Computed values

crystal, symmetry, method, volume [Å³/atom]
Mg2NbN3, C2/c, r2SCAN, 12.2